Calculated properties

Crystal	Symmetry	Case	Functional	Remark	Highest zone-center phonon [cm-1]
delafossite CuScO2	R-3m, no. 166	-	DFT-PBEsol	without LO-TO splitting	693
W4TaN5	Amm2, no. 38	-	DFT-PBEsol	without LO-TO splitting	591
karelianite (V2O3)	-	(10-10) biaxial strain, ε∥ = -3.6%, ε⊥ = 0	DFT-PBEsol	doubtful; without LO-TO splitting	724
Ag2CaSiSTe3	Cm, no. 8	-	DFT-PBEsol	without LO-TO splitting	477